Computed values

r2SCAN predicts that HfNiY (space group P4/nmm, tetragonal) has a lattice constant a of 4.494 Å, a lattice constant c of 6.385 Å, a density of 8.398 g/cm³ and a mean distance to the nearest neighbour of 2.612 Å.

HSE06 predicts that GeNb2Si7W2 (space group P4mm, tetragonal) has a formation energy of -0.4 eV/atom.